First-principles data

| Crystal | Space group | Method | Result |
|---|---|---|---|
| MgAlB4 | Immm, No. 71 | r2SCAN+D3(BJ) | density of states within about 0.2 eV of the Fermi energy 0.120 states/eV per atom |
| SiGe | P3m1, No. 156 | GGA-PBEsol | cell parameter a 3.923 Å; lattice parameter c 12.86 Å |